First-principles data

Task: estimate the PBE result for a sheet of NbWS2Se2 (remark: doubtful: it includes the strain energy of another functional's geometry).
Answer: formation energy -0.81 eV/atom

Task: estimate the r2SCAN result for rhombohedral GaAlAsSb (No. 160) (remark: doubtful: it includes the strain energy of another functional's geometry).
Answer: formation energy -0.37 eV/atom

Q: What does rev-vdW-DF2 give for orthorhombic Sn₂SbNbO₆ (No. 38)?
A: The formation energy is -1.83 eV/atom.

Task: estimate the LAK result for monoclinic ZrHf₅C₆ (No. 12) (remark: doubtful: it includes the strain energy of another functional's geometry).
Answer: formation energy -1.06 eV/atom